Calculated properties

Task: estimate the HSE12+SOC result for tetragonal CaCd2GeSi (I4mm) (lattice fixed to that of CaAg2GeSi).
Answer: density of states within about 0.2 eV of the Fermi energy 0.206 states/eV per atom

Task: estimate the vdW-DF2 result for cubic Ag4CaPd (F-43m).
Answer: density of states within about 0.2 eV of the Fermi energy 0.308 states/eV per atom

Task: estimate the r²SCAN result for FeB-type TiSi (Pnma) (+1% biaxial strain in the (001) plane).
Answer: density of states within about 0.2 eV of the Fermi energy 0.277 states/eV per atom, ΔE vs. the undeformed cell 2.955 meV per atom and average in-plane normal stress (+ tensile, − compressive) 3.197 GPa

Q: What does r²SCAN give for Hf3ON (R3m)?
A: The density of states within about 0.2 eV of the Fermi energy is 0.350 states/eV per atom, the Drude plasma energy ħω_p averaged over directions is 4.877 eV, the Drude plasma frequency for light polarized in the basal plane is 3.973 eV, the Drude plasma frequency for light polarized along c is 6.309 eV, the product of resistivity and electron mean free path, averaged over directions is 13.35 10⁻¹⁶ Ω m² and the ab-plane ρ × λ is 19.08 10⁻¹⁶ Ω m².

Task: estimate the r²SCAN+D3(BJ)-ATM result for rhombohedral Au2CuSn (R3m).
Answer: density of states within about 0.2 eV of the Fermi energy 0.327 states/eV per atom and mean magnitude of the group velocity on the Fermi surface 10.15 10⁵ m/s

Q: What does OFR2 give for tetragonal LaLiMgPd2 (I-4m2)?
A: The density of states within about 0.2 eV of the Fermi energy is 0.480 states/eV per atom.

Task: estimate the r²SCAN+SOC result for θ-TaN (P-6m2) (+1.5% biaxial strain in the (10-10) plane, other dimensions held).
Answer: density of states within about 0.2 eV of the Fermi energy 0.025 states/eV per atom, ΔE vs. the undeformed cell 13.34 meV per atom and average in-plane normal stress (+ tensile, − compressive) 12.81 GPa

Task: estimate the rev-vdW-DF2 result for tetragonal BPtRh2Y (P4/mmm).
Answer: density of states within about 0.2 eV of the Fermi energy 0.063 states/eV per atom, polycrystalline shear modulus in the Voigt-Reuss-Hill approximation 80.54 GPa, Hill Young's modulus EH 212.3 GPa, elastic modulus C11 328.2 GPa, elastic modulus C12 131.7 GPa and elastic modulus C13 114.7 GPa

Q: What does LAK give for tetragonal CuLaYZn (P4mm)?
A: The density of states within about 0.2 eV of the Fermi energy is 0.917 states/eV per atom and the mean magnitude of the group velocity on the Fermi surface is 3.178 10⁵ m/s.

Task: estimate the GGA-PBEsol result for orthorhombic HfNiSi3Zr (Amm2) (lattice fixed to that of ZrTiNiSi3).
Answer: density of states within about 0.2 eV of the Fermi energy 0.597 states/eV per atom

Q: What does LDA give for hexagonal titanium monoarsenide (TiAs) (P63/mmc) (pressurized to 2.5 GPa)?
A: The density of states within about 0.2 eV of the Fermi energy is 0.397 states/eV per atom.

Task: estimate the optB88-vdW result for tetragonal ordered Hf0.25Ti0.75 (P4/mmm).
Answer: density of states within about 0.2 eV of the Fermi energy 1.685 states/eV per atom and mean magnitude of the group velocity on the Fermi surface 3.382 10⁵ m/s

Q: What does HSE give for orthorhombic ordered Ba0.5Sr0.5Si2 (Immm)?
A: The density of states within about 0.2 eV of the Fermi energy is 0.424 states/eV per atom.

Task: estimate the HSE result for Pd5Sn (C2/m).
Answer: density of states within about 0.2 eV of the Fermi energy 0.348 states/eV per atom

Q: What does HSE give for trigonal CSi2Sn5 (P3m1) (pressurized to 4 GPa)?
A: The density of states within about 0.2 eV of the Fermi energy is 0.141 states/eV per atom.

Q: What does HSE give for tetragonal AlAuTa (P4/nmm)?
A: The density of states within about 0.2 eV of the Fermi energy is 0.370 states/eV per atom.

Q: What does BEEF-vdW give for rhombohedral ordered AgGaS0.5Se1.5 (R3m)?
A: The density of states within about 0.2 eV of the Fermi energy is 0.765 states/eV per atom.

Q: What does GGA-PBEsol give for tetragonal Hf2MnRh (P4/mmm) (+0.8% strain applied along the [110] axis)?
A: The density of states within about 0.2 eV of the Fermi energy is 0.309 states/eV per atom, the mean magnitude of the group velocity on the Fermi surface is 3.852 10⁵ m/s, the ΔE vs. the undeformed cell is 0.625 meV per atom and the axial stress under uniaxial loading (tensile positive) is 1.561 GPa.

Task: estimate the HSE result for orthorhombic IrRhSr (Imma).
Answer: density of states within about 0.2 eV of the Fermi energy 0.557 states/eV per atom, polycrystalline shear modulus in the Voigt-Reuss-Hill approximation 58.24 GPa, Hill Young's modulus EH 153.3 GPa, Poisson's ratio (Voigt–Reuss–Hill average) 0.316, vL (polycrystal) 4.387 km s⁻¹ and S-wave velocity of the polycrystalline material 2.274 km s⁻¹

Q: What does r²SCAN+SOC give for ZrNbSi2 (P21/m)?
A: The density of states within about 0.2 eV of the Fermi energy is 0.440 states/eV per atom.

Task: estimate the WC result for trigonal Bi2Cd2Ra (P-3m1).
Answer: density of states within about 0.2 eV of the Fermi energy 0.087 states/eV per atom

Task: estimate the HSE result for NbV2Au3 (P4/mmm).
Answer: density of states within about 0.2 eV of the Fermi energy 0.635 states/eV per atom

Task: estimate the r²SCAN+SOC result for TaTiMoP3 (R3).
Answer: density of states within about 0.2 eV of the Fermi energy 0.148 states/eV per atom

Task: estimate the MS-PBEl result for Ba2N2Te (C2/m).
Answer: density of states within about 0.2 eV of the Fermi energy 0.479 states/eV per atom